First-principles data

NiCuAl2 in P4/mmm, (110) surface plane, 10.2 Å thick layer; PBEsol; average nearest-neighbour interatomic distance 2.467 Å; slab thickness between the outermost nuclei 8.372 Å; shortest interatomic contact 2.382 Å